Simulation summary

| crystal | space group | system | functional | mean density of states in a window of roughly ±0.2 eV centred on EF [states/eV per atom] |
|---|---|---|---|---|
| Mo3W5 | I-4m2 | on the lattice of Nb3W5 | r2SCAN+SOC | 0.453 |